rev-vdW-DF2 gives AlH(N(CH₃)₃) on Mo(110) a net Bader charge on the adsorbate of 0.46 e, a work function change on adsorption (one adsorbate per 1.12 nm²) of -1.84 eV and a highest harmonic wavenumber of the adsorbate of 3042 cm-1.

PBEsol gives zb-AlN:Ga with Ga on 33.3% of cation sites (relaxed lattice parameters and positions (zero stress), one Al₃₂Ga₁₆N₄₈ SQS, no configurational averaging) (remark: not checked against measurements) an energy relative to the wurtzite phase of 27.6 meV per formula unit.

HISS predicts that a Si dangling bond (backed by two O and one Si) with Sb in place of the Si near the interface of SiO2 on Si(110) (1.4 Å into the amorphous SiO2 from interface 1) (remark: one site in one model; not checked against measurements) has a passivation reaction energy (negative if exothermic) exchanging atoms with rhombohedral Sb and Si (Fermi level at mid-gap of Si) of 1.32 eV.

LAK + Landauer transport gives the fault with a displacement of approximately [0.65 -0.65 0.5] that started as the 1/2[1 -1 1] antiphase boundary on the (1 1 0) plane of CsCl-type OsAl (remark: the same calculation in r2SCAN missed its lab check on pure metals' clean boundaries; it slid to another displacement vector as it relaxed) a specific resistance of 1.55 fΩ m², a mean electron reflection probability of 67.5 % and a Landauer conductance per area of 0.4362 ×10¹⁵ S/m².

DD-PBE0 on HSE06 geometries predicts that F on the C site in beta-silicon carbide (3C polytype, charge +2, spin 1/2, about C3v symmetry, nucleus: C with 4 Si at 1.87 to 1.89 Å, 4.53 Å from the atom with the most spin, mean of 3 alike) (remark: probably depends on the cell's size) has an isotropic ¹³C hyperfine coupling a of 16.2 MHz, an axial ¹³C hyperfine coupling b (A∥ = a + 2b) of 0.24 MHz and a net spin on the atom (in its Voronoi cell) of 0.005 electrons.

BEEF-vdW on rescaled rev-vdW-DF2 geometries predicts that C in place of one Co atom 3.0 Å below the Co/Si-terminated CoSi(100) surface (C relaxes off the site) (remark: the same calculation in rev-vdW-DF2 missed its lab check on pure metals; the clean slab may be magnetic; metastable, as the impurity lies lower away from the site) has a substitution energy (C taken from gaseous CH4 minus 2 H2, Co returned to ferromagnetic solid Co) of 4.74 eV.

r2SCAN+rVV10//rev-vdW-DF2 gives N(CH₃)₃ transfer from adsorbed AlH₃(N(CH₃)₃) to the Ir(111) surface (leaving adsorbed AlH₃) (remark: this method puts whole depositions too far uphill; a bond is so stretched that an adsorbate may be little more than its pieces) a reaction energy (each species adsorbed separately) of 0.28 eV.

r2SCAN gives an In atom (bonded to 6 O; to 7 O without the defect; 2.93 Å from the defect) at an O vacancy holding two H (charge +2; as one H on metal and a hydroxyl; the missing O was bonded to 2 In and 2 Zn; nearest metals In at 2.0 Å, In at 2.2 Å, Zn at 2.2 Å, Zn at 2.3 Å and Ga at 3.4 Å) in a-InGaZnO₄ at a low density of 5.24 g/cm³ (remark: such values missed their lab check, which had only other elements; a learned potential made the glass; the sign means little, as η is near 1) a quadrupole coupling C_Q of ¹¹⁵In of 170 MHz and a field-gradient asymmetry η of 0.97.